DFT results

Q: What does r2SCAN-D4//ωB97X-D3(BJ) give for an intermediate of the gas-phase reaction HfCl4 + Si(OH)3(Si(OH)3) → Hf(Si(OH)3)Cl3 + SiCl(OH)3 (singlet, whose only reacting bonds are the old Si-Si and the new Si-Cl, off the path; second reactant: a molecular model of an oxygen vacancy, which is an Si-Si bond; surface modeled: silica) (remark: not checked against measurements)?
A: The enthalpy relative to the separated reactants at 298 K is -96.5 kJ/mol.

Task: estimate the PW6B95-D3(BJ)//ωB97X-D3(BJ) result for the reactant complex of the gas-phase ligand exchange Al(C2H5)2Cl + Zn(C2H5)2 → Al(C2H5)3 + Zn(C2H5)Cl (singlet) (remark: not checked against measurements).
Answer: enthalpy relative to the separated reactants at 298 K -57.9 kJ/mol

Q: What does PBE0-D3(BJ)//ωB97X-D3(BJ) give for the pre-reaction complex of the gas-phase protonolysis Ti(N(CH3)2)4 + H2O2 → Ti(N(CH3)2)3(OOH) + HN(CH3)2 (singlet) (remark: not checked against measurements)?
A: The enthalpy relative to the separated reactants at 298 K is -34.5 kJ/mol.

Q: What does ωB97M-V//ωB97X-D3(BJ) give for the product complex of the gas-phase oxygen transfer Mo(CH2CHCHCH2)2 + N2O → MoO(CH2CHCHCH2)2 + N2 (triplet) (remark: not checked against measurements)?
A: The enthalpy relative to the separated reactants at 298 K is -290.1 kJ/mol.

Q: What does PW6B95-D3(BJ)//ωB97X-D3(BJ) give for the reactant complex (RC) for the ligand-exchange reaction WCl5 + Ga(CH3)3 → W(CH3)Cl4 + Ga(CH3)2Cl in the gas phase (doublet) (remark: not checked against measurements; strong spin-orbit coupling is left out)?
A: The enthalpy relative to the separated reactants at 298 K is -25.3 kJ/mol.

Q: What does ωB97M-V//ωB97X-D3(BJ) give for the reactant complex of the gas-phase oxidative addition TaHCp2 + N2H4 → TaH(NH2)2Cp2 (triplet) (remark: not checked against measurements; strong spin-orbit coupling is left out)?
A: The enthalpy relative to the separated reactants at 298 K is -19.8 kJ/mol.

Task: estimate the PBE0-D3(BJ)//ωB97X-D3(BJ) result for the product complex of the gas-phase protolysis Ru(Me-amd)2(CO)2 + (CH3)2NNH2 → Ru(CH3N(CH3)NH)(Me-amd)(CO)2 + HMe-amd (singlet; HMe-amd: N,N'-dimethylacetamidine, Me-amd: N,N'-dimethylacetamidinate) (remark: not checked against measurements).
Answer: enthalpy relative to the separated reactants at 298 K -29.5 kJ/mol

Q: What does PW6B95-D3(BJ)//ωB97X-D3(BJ) give for the product complex of the gas-phase ligand exchange Cu(iPr-amd) + BCl3 → CuCl + BCl2N(C(CH3)(NCH(CH3)2))(CH(CH3)2) (singlet; iPr-amd: N,N'-diisopropylacetamidinate) (remark: not checked against measurements)?
A: The enthalpy relative to the separated reactants at 298 K is -289.9 kJ/mol.

Q: What does PBE0-D3(BJ)//ωB97X-D3(BJ) give for the product-side complex on the gas-phase ligand-exchange pathway from InF3 + BBr3 to InBrF2 + BBr2F (singlet) (remark: not checked against measurements)?
A: The enthalpy relative to the separated reactants at 298 K is -220.3 kJ/mol.

Q: What does PW6B95-D3(BJ)//ωB97X-D3(BJ) give for the reactant complex of the gas-phase oxidative addition W(CO)5 + HBr → WHBr(CO)5 (singlet) (remark: not checked against measurements)?
A: The enthalpy relative to the separated reactants at 298 K is -67.0 kJ/mol.

Task: estimate the ωB97M-V//ωB97X-D3(BJ) result for the In(OH)Cl2···H2O precursor complex on the gas-phase protolysis pathway to In(OH)2Cl + HCl (singlet) (remark: not checked against measurements).
Answer: enthalpy relative to the separated reactants at 298 K -77.9 kJ/mol

Q: What does ωB97M-V//ωB97X-D3(BJ) give for the reactant complex of the gas-phase abstraction Ti(CH3)2Cp2 + NH2 → Ti(CH2)(CH3)Cp2 + NH3 (doublet) (remark: not checked against measurements)?
A: The enthalpy relative to the separated reactants at 298 K is -7.9 kJ/mol.

Q: What does PW6B95-D3(BJ)//ωB97X-D3(BJ) give for the pre-reactive complex of the gas-phase protonolysis reaction SnCl2 + HN(CH3)2 -> Sn(N(CH3)2)Cl + HCl (singlet) (remark: not checked against measurements)?
A: The enthalpy relative to the separated reactants at 298 K is -104.2 kJ/mol.

Task: estimate the PBE0-D3(BJ)//ωB97X-D3(BJ) result for an intermediate in the gas-phase formation of HfClF3 and SnCl3F from HfF4 and SnCl4 via ligand exchange (singlet, with both the old and the new bonds) (remark: not checked against measurements).
Answer: enthalpy relative to the separated reactants at 298 K -24.4 kJ/mol

Q: What does PBE0-D3(BJ)//ωB97X-D3(BJ) give for an intermediate of the gas-phase oxidative addition Ir(Me-amd)(CO) + CH4 → IrH(Me-amd)(CH3)(CO) (singlet, with both the old and the new bonds; Me-amd: N,N'-dimethylacetamidinate) (remark: not checked against measurements)?
A: The enthalpy relative to the separated reactants at 298 K is -74.9 kJ/mol.

Q: What does ωB97M-V//ωB97X-D3(BJ) give for the reactant complex of the gas-phase protolysis MoHCp(CO)3 + HCOOH → Mo(HCOO)Cp(CO)3 + H2 (singlet) (remark: not checked against measurements)?
A: The enthalpy relative to the separated reactants at 298 K is -21.1 kJ/mol.

Task: estimate the r2SCAN-D4//ωB97X-D3(BJ) result for the InCl2F···HF precursor complex on the gas-phase protolysis pathway to InClF2 + HCl (singlet) (remark: not checked against measurements).
Answer: enthalpy relative to the separated reactants at 298 K -46.0 kJ/mol

Q: What does PBE0-D3(BJ)//ωB97X-D3(BJ) give for the product complex of the gas-phase abstraction MoO2(acac)2 + OH → MoO2(CH3C(O)CHC(CH2)O)(acac) + H2O (doublet; acac: acetylacetonate) (remark: not checked against measurements)?
A: The enthalpy relative to the separated reactants at 298 K is -136.7 kJ/mol.

Q: What does r2SCAN-D4//ωB97X-D3(BJ) give for the reactant complex of the gas-phase ligand exchange Pt(CH3)2(cod) + AlI3 → Pt(CH3)(cod)I + Al(CH3)I2 (singlet; cod: 1,5-cyclooctadiene) (remark: not checked against measurements)?
A: The enthalpy relative to the separated reactants at 298 K is -73.6 kJ/mol.

Q: What does r2SCAN-D4//ωB97X-D3(BJ) give for the product complex of the gas-phase protolysis Cu(dmap)2 + HCOOH → Cu(HCOO)(dmap) + Hdmap (doublet; Hdmap: 1-dimethylamino-2-propanol, dmap: 1-dimethylamino-2-propoxide) (remark: not checked against measurements)?
A: The enthalpy relative to the separated reactants at 298 K is -105.1 kJ/mol.

Q: What does ωB97M-V//ωB97X-D3(BJ) give for the product-side complex on the gas-phase ligand-exchange pathway from IrCl(CO)3 + Al(C2H5)3 to Ir(C2H5)(CO)3 + Al(C2H5)2Cl (singlet) (remark: not checked against measurements)?
A: The enthalpy relative to the separated reactants at 298 K is -139.2 kJ/mol.

Q: What does ωB97M-V//ωB97X-D3(BJ) give for the pre-reaction complex of the gas-phase protonolysis V(N(CH3)2)4 + CH3OH → V(N(CH3)2)3(CH3O) + HN(CH3)2 (doublet) (remark: not checked against measurements)?
A: The enthalpy relative to the separated reactants at 298 K is -24.6 kJ/mol.

Q: What does PBE0-D3(BJ)//ωB97X-D3(BJ) give for the reactant complex of the gas-phase protolysis Rh(Me-amd)(CO)2 + HBr → RhBr(CO)2 + HMe-amd (singlet; HMe-amd: N,N'-dimethylacetamidine, Me-amd: N,N'-dimethylacetamidinate) (remark: not checked against measurements)?
A: The enthalpy relative to the separated reactants at 298 K is -39.5 kJ/mol.

Q: What does ωB97M-V//ωB97X-D3(BJ) give for the reactant complex (RC) for the ligand-exchange reaction IrCl3 + SiH(CH3)3 → IrHCl2 + SiCl(CH3)3 in the gas phase (triplet) (remark: not checked against measurements; strong spin-orbit coupling is left out)?
A: The enthalpy relative to the separated reactants at 298 K is -126.6 kJ/mol.

Task: estimate the PW6B95-D3(BJ)//ωB97X-D3(BJ) result for an intermediate of the gas-phase ligand exchange Rh(MeCp)(chd) + Al(CH3)3 → Rh(CH3)(chd) + Al(MeCp)(CH3)2 (singlet, with both the old and the new bonds; chd: 1,3-cyclohexadiene) (remark: not checked against measurements).
Answer: enthalpy relative to the separated reactants at 298 K 23.2 kJ/mol

Task: estimate the ωB97M-V//ωB97X-D3(BJ) result for the reactant complex of the gas-phase oxidative addition RhCl3 + H2O → RhH(OH)Cl3 (singlet) (remark: not checked against measurements; a ground state's spin is unsure).
Answer: enthalpy relative to the separated reactants at 298 K -101.6 kJ/mol

Task: estimate the r2SCAN-D4//ωB97X-D3(BJ) result for the reactant complex of the gas-phase protolysis WO(NH2)3F + NH3 → WO(NH2)4 + HF (singlet) (remark: not checked against measurements).
Answer: enthalpy relative to the separated reactants at 298 K -27.4 kJ/mol

Task: estimate the PBE0-D3(BJ)//ωB97X-D3(BJ) result for the product-side complex on the gas-phase ligand-exchange pathway from IrF6 + Ga(CH3)3 to Ir(CH3)F5 + Ga(CH3)2F (quartet) (remark: not checked against measurements; strong spin-orbit coupling is left out).
Answer: enthalpy relative to the separated reactants at 298 K -311.0 kJ/mol

Task: estimate the PBE0-D3(BJ)//ωB97X-D3(BJ) result for the reactant complex (RC) for the ligand-exchange reaction NbH3Cl2 + BH3 → NbH4Cl + BH2Cl in the gas phase (singlet) (remark: not checked against measurements).
Answer: enthalpy relative to the separated reactants at 298 K -190.0 kJ/mol

Q: What does PW6B95-D3(BJ)//ωB97X-D3(BJ) (ωB97X-V for some structures) give for the ReCl5·(CH3)3CNH2 adduct preceding gas-phase protolysis to Re((CH3)3CNH)Cl4 and HCl (triplet) (remark: not checked against measurements; strong spin-orbit coupling is left out)?
A: The enthalpy relative to the separated reactants at 298 K is -124.7 kJ/mol.

Task: estimate the PW6B95-D3(BJ)//ωB97X-D3(BJ) result for the reactant complex of the gas-phase abstraction Si(CH3)3(N(CH3)2) + Br → Si(CH3)3(N(CH2)(CH3)) + HBr (doublet) (remark: not checked against measurements).
Answer: enthalpy relative to the separated reactants at 298 K -75.1 kJ/mol

Task: estimate the PW6B95-D3(BJ)//ωB97X-D3(BJ) result for the reactant complex of the gas-phase ligand exchange W((CH3)3CN)2(N(CH3)2)2 + SiH2Cl2 → W((CH3)3CN)2(N(CH3)2)Cl + SiH2ClN(CH3)2 (singlet) (remark: not checked against measurements).
Answer: enthalpy relative to the separated reactants at 298 K -28.2 kJ/mol